Calculated properties

At the G0W0 from r2SCAN level, Ti4NbN4 (space group I4/m) shows a G0W0 electron lifetime at 2 eV of 5.3 fs, an electron λ_inel (2 eV, G₀W₀) of 1.1 nm, an electron λ_inel (5 eV, G₀W₀) of 0.3 nm, a G0W0 hole lifetime at 2 eV of 4.3 fs and an inelastic mean free path (IMFP) of 2 eV holes from G₀W₀ of 1.86 nm.
According to G0W0 from r2SCAN, Sc2ZrN3 (space group Immm) has a G0W0 electron lifetime at 2 eV of 7.0 fs, an electron λ_inel (2 eV, G₀W₀) of 5.1 nm, an electron λ_inel (5 eV, G₀W₀) of 1.0 nm, a G0W0 hole lifetime at 2 eV of 19.0 fs and an inelastic mean free path (IMFP) of 2 eV holes from G₀W₀ of 9.2 nm.
At the G0W0 from r2SCAN level, Cr2B3 (space group Cmcm) shows a G0W0 electron lifetime at 2 eV of 3.7 fs, an electron λ_inel (2 eV, G₀W₀) of 0.6 nm, an electron λ_inel (5 eV, G₀W₀) of 0.4 nm, a G0W0 hole lifetime at 2 eV of 4.1 fs and an inelastic mean free path (IMFP) of 2 eV holes from G₀W₀ of 1.0 nm.
According to G0W0 from r2SCAN, Hf3GaC2 (space group P63/mmc) has a G0W0 electron lifetime at 2 eV of 11.3 fs, an electron λ_inel (2 eV, G₀W₀) of 6.0 nm, an electron λ_inel (5 eV, G₀W₀) of 1.1 nm, a G0W0 hole lifetime at 2 eV of 10.0 fs and an inelastic mean free path (IMFP) of 2 eV holes from G₀W₀ of 3.56 nm.
At the G0W0 from r2SCAN level, Sc5CN4 (space group I4/m) shows a G0W0 electron lifetime at 2 eV of 9.9 fs, an electron λ_inel (2 eV, G₀W₀) of 7.8 nm, an electron λ_inel (5 eV, G₀W₀) of 1.5 nm, a G0W0 hole lifetime at 2 eV of 3.8 fs and an inelastic mean free path (IMFP) of 2 eV holes from G₀W₀ of 0.7 nm.
According to G0W0 from r2SCAN, HfSiAs (space group P4/nmm) has a G0W0 electron lifetime at 2 eV of 14.6 fs, an electron λ_inel (2 eV, G₀W₀) of 7.6 nm, an electron λ_inel (5 eV, G₀W₀) of 1.62 nm, a G0W0 hole lifetime at 2 eV of 7.1 fs and an inelastic mean free path (IMFP) of 2 eV holes from G₀W₀ of 2.6 nm.
According to G0W0 from r2SCAN, SrPd2Bi2 (space group P21/m) has a G0W0 electron lifetime at 2 eV of 10.4 fs, an electron λ_inel (2 eV, G₀W₀) of 6.6 nm, an electron λ_inel (5 eV, G₀W₀) of 1.09 nm, a G0W0 hole lifetime at 2 eV of 6.7 fs and an inelastic mean free path (IMFP) of 2 eV holes from G₀W₀ of 1.8 nm.
According to G0W0 from r2SCAN, ZrGeSi (space group Cmcm) has a G0W0 electron lifetime at 2 eV of 13.9 fs, an electron λ_inel (2 eV, G₀W₀) of 6.2 nm, an electron λ_inel (5 eV, G₀W₀) of 1.3 nm, a G0W0 hole lifetime at 2 eV of 16.1 fs and an inelastic mean free path (IMFP) of 2 eV holes from G₀W₀ of 7.6 nm.
At the G0W0 from r2SCAN level, Heusler Pd2HfSn shows a G0W0 electron lifetime at 2 eV of 8.0 fs, an electron λ_inel (2 eV, G₀W₀) of 2.9 nm, an electron λ_inel (5 eV, G₀W₀) of 1.0 nm, a G0W0 hole lifetime at 2 eV of 5.2 fs and an inelastic mean free path (IMFP) of 2 eV holes from G₀W₀ of 2.5 nm.
At the G0W0 from r2SCAN level, osmium digermanide (space group C2/m) shows a G0W0 electron lifetime at 2 eV of 16.4 fs, an electron λ_inel (2 eV, G₀W₀) of 8.0 nm, an electron λ_inel (5 eV, G₀W₀) of 2.5 nm, a G0W0 hole lifetime at 2 eV of 19.6 fs and an inelastic mean free path (IMFP) of 2 eV holes from G₀W₀ of 6.4 nm.
At the G0W0 from r2SCAN level, NaTa2Se4 (space group Imm2) shows a G0W0 electron lifetime at 2 eV of 7.0 fs, an electron λ_inel (2 eV, G₀W₀) of 2.4 nm, an electron λ_inel (5 eV, G₀W₀) of 0.8 nm, a G0W0 hole lifetime at 2 eV of 5.0 fs and an inelastic mean free path (IMFP) of 2 eV holes from G₀W₀ of 1.43 nm.
At the G0W0 from r2SCAN level, Mg2ZrSn (space group P4/mmm) shows a G0W0 electron lifetime at 2 eV of 5.04 fs, an electron λ_inel (2 eV, G₀W₀) of 2.0 nm, an electron λ_inel (5 eV, G₀W₀) of 0.9 nm, a G0W0 hole lifetime at 2 eV of 6.5 fs and an inelastic mean free path (IMFP) of 2 eV holes from G₀W₀ of 3.1 nm.
At the G0W0 from r2SCAN level, BaBi2 (space group Cmcm) (start: r²SCAN) shows a G0W0 electron lifetime at 2 eV of 7.2 fs, an electron λ_inel (2 eV, G₀W₀) of 4.6 nm, a G0W0 hole lifetime at 2 eV of 5.2 fs, an inelastic mean free path (IMFP) of 2 eV holes from G₀W₀ of 2.1 nm and an electron λ_inel (5 eV, G₀W₀) of 1.3 nm.
According to G0W0 from r2SCAN, RbPd4Sb12 (space group Im-3) has a G0W0 electron lifetime at 2 eV of 6.7 fs, an electron λ_inel (2 eV, G₀W₀) of 2.7 nm, an electron λ_inel (5 eV, G₀W₀) of 1.1 nm, a G0W0 hole lifetime at 2 eV of 11.4 fs and an inelastic mean free path (IMFP) of 2 eV holes from G₀W₀ of 3.3 nm.
According to G0W0 from r2SCAN, Y4PtZn (space group F-43m) has a G0W0 electron lifetime at 2 eV of 3.77 fs, an electron λ_inel (2 eV, G₀W₀) of 0.4 nm, an electron λ_inel (5 eV, G₀W₀) of 0.1 nm, a G0W0 hole lifetime at 2 eV of 2.0 fs and an inelastic mean free path (IMFP) of 2 eV holes from G₀W₀ of 0.4 nm.
At the G0W0 from r2SCAN level, trinickel boride (space group Pnma) shows a G0W0 electron lifetime at 2 eV of 5.7 fs, an electron λ_inel (2 eV, G₀W₀) of 2.6 nm, an electron λ_inel (5 eV, G₀W₀) of 0.8 nm, a G0W0 hole lifetime at 2 eV of 1.6 fs and an inelastic mean free path (IMFP) of 2 eV holes from G₀W₀ of 0.2 nm.
At the G0W0 from r2SCAN level, ScZrSn (space group P4/nmm) shows a G0W0 electron lifetime at 2 eV of 4.4 fs, an electron λ_inel (2 eV, G₀W₀) of 0.9 nm, an electron λ_inel (5 eV, G₀W₀) of 0.4 nm, a G0W0 hole lifetime at 2 eV of 4.8 fs and an inelastic mean free path (IMFP) of 2 eV holes from G₀W₀ of 1.2 nm.
At the G0W0 from r2SCAN level, Pt5Se4 (space group I4/m) shows a G0W0 electron lifetime at 2 eV of 5.3 fs, an electron λ_inel (2 eV, G₀W₀) of 1.6 nm, an electron λ_inel (5 eV, G₀W₀) of 1.3 nm, a G0W0 hole lifetime at 2 eV of 5.0 fs and an inelastic mean free path (IMFP) of 2 eV holes from G₀W₀ of 0.8 nm.
According to G0W0 from r2SCAN, LaHfN2 (space group R-3m) has a G0W0 electron lifetime at 2 eV of 6.6 fs, an electron λ_inel (2 eV, G₀W₀) of 3.5 nm, an electron λ_inel (5 eV, G₀W₀) of 1.0 nm, a G0W0 hole lifetime at 2 eV of 20.1 fs and an inelastic mean free path (IMFP) of 2 eV holes from G₀W₀ of 6.8 nm.
According to G0W0 from r2SCAN, MgZr4C3 (space group R-3m) has a G0W0 electron lifetime at 2 eV of 6.1 fs, an electron λ_inel (2 eV, G₀W₀) of 2.0 nm, an electron λ_inel (5 eV, G₀W₀) of 0.6 nm, a G0W0 hole lifetime at 2 eV of 8.1 fs and an inelastic mean free path (IMFP) of 2 eV holes from G₀W₀ of 2.3 nm.
At the G0W0 from r2SCAN level, Mg3TaIr4 (space group P4/mmm) shows a G0W0 electron lifetime at 2 eV of 16.9 fs, an electron λ_inel (2 eV, G₀W₀) of 7.6 nm, an electron λ_inel (5 eV, G₀W₀) of 2.1 nm, a G0W0 hole lifetime at 2 eV of 11.9 fs and an inelastic mean free path (IMFP) of 2 eV holes from G₀W₀ of 3.5 nm.
According to G0W0 from r2SCAN, Ga3Ge (space group Fm-3m) has a G0W0 electron lifetime at 2 eV of 11.4 fs, an electron λ_inel (2 eV, G₀W₀) of 19.1 nm, an electron λ_inel (5 eV, G₀W₀) of 3.25 nm, a G0W0 hole lifetime at 2 eV of 10.5 fs and an inelastic mean free path (IMFP) of 2 eV holes from G₀W₀ of 14.3 nm.
At the G0W0 from r2SCAN level, CaHf3N4 (space group P63/mmc) shows a G0W0 electron lifetime at 2 eV of 6.6 fs, an electron λ_inel (2 eV, G₀W₀) of 4.1 nm, an electron λ_inel (5 eV, G₀W₀) of 0.8 nm, a G0W0 hole lifetime at 2 eV of 4.9 fs and an inelastic mean free path (IMFP) of 2 eV holes from G₀W₀ of 2.38 nm.
According to G0W0 from r2SCAN, Mg2InN (space group P63/mmc) has a G0W0 electron lifetime at 2 eV of 6.2 fs, an electron λ_inel (2 eV, G₀W₀) of 8.4 nm, an electron λ_inel (5 eV, G₀W₀) of 1.77 nm, a G0W0 hole lifetime at 2 eV of 6.1 fs and an inelastic mean free path (IMFP) of 2 eV holes from G₀W₀ of 2.7 nm.
According to G0W0 from r2SCAN, V2NiGa (space group Immm) has a G0W0 electron lifetime at 2 eV of 5.7 fs, an electron λ_inel (2 eV, G₀W₀) of 1.46 nm, an electron λ_inel (5 eV, G₀W₀) of 0.7 nm, a G0W0 hole lifetime at 2 eV of 4.0 fs and an inelastic mean free path (IMFP) of 2 eV holes from G₀W₀ of 0.6 nm.
According to G0W0 from r2SCAN, GaHf3N2 (space group P63/mmc) has a G0W0 electron lifetime at 2 eV of 9.5 fs, an electron λ_inel (2 eV, G₀W₀) of 4.5 nm, an electron λ_inel (5 eV, G₀W₀) of 0.9 nm, a G0W0 hole lifetime at 2 eV of 5.7 fs and an inelastic mean free path (IMFP) of 2 eV holes from G₀W₀ of 2.3 nm.
At the G0W0 from r2SCAN level, Th5BS4 (space group I4/m) shows a G0W0 electron lifetime at 2 eV of 8.3 fs, an electron λ_inel (2 eV, G₀W₀) of 0.9 nm, an electron λ_inel (5 eV, G₀W₀) of 0.2 nm, a G0W0 hole lifetime at 2 eV of 3.9 fs and an inelastic mean free path (IMFP) of 2 eV holes from G₀W₀ of 1.01 nm.
According to G0W0 from r2SCAN, Ni2ZrAl (space group Fm-3m) has a G0W0 electron lifetime at 2 eV of 7.4 fs, an electron λ_inel (2 eV, G₀W₀) of 3.09 nm, an electron λ_inel (5 eV, G₀W₀) of 1.3 nm, a G0W0 hole lifetime at 2 eV of 3.4 fs and an inelastic mean free path (IMFP) of 2 eV holes from G₀W₀ of 0.5 nm.
According to G0W0 from r2SCAN, V2MoRe (space group Fm-3m) has a G0W0 electron lifetime at 2 eV of 13.7 fs, an electron λ_inel (2 eV, G₀W₀) of 5.5 nm, an electron λ_inel (5 eV, G₀W₀) of 1.3 nm, a G0W0 hole lifetime at 2 eV of 8.6 fs and an inelastic mean free path (IMFP) of 2 eV holes from G₀W₀ of 3.5 nm.
According to G0W0 from r2SCAN, V4AlC3 MAX phase (space group P63/mmc) has a G0W0 electron lifetime at 2 eV of 3.3 fs, an electron λ_inel (2 eV, G₀W₀) of 0.6 nm, an electron λ_inel (5 eV, G₀W₀) of 0.4 nm, a G0W0 hole lifetime at 2 eV of 8.0 fs and an inelastic mean free path (IMFP) of 2 eV holes from G₀W₀ of 2.41 nm.
According to G0W0 from r2SCAN, Lu5Se4 (space group R-3m) has a G0W0 electron lifetime at 2 eV of 5.1 fs, an electron λ_inel (2 eV, G₀W₀) of 1.7 nm, an electron λ_inel (5 eV, G₀W₀) of 0.4 nm, a G0W0 hole lifetime at 2 eV of 2.3 fs and an inelastic mean free path (IMFP) of 2 eV holes from G₀W₀ of 0.8 nm.
At the G0W0 from r2SCAN level, A15 Nb3Os (space group Pm-3n) shows a G0W0 electron lifetime at 2 eV of 8.7 fs, an electron λ_inel (2 eV, G₀W₀) of 3.1 nm, an electron λ_inel (5 eV, G₀W₀) of 0.8 nm, a G0W0 hole lifetime at 2 eV of 6.3 fs and an inelastic mean free path (IMFP) of 2 eV holes from G₀W₀ of 1.51 nm.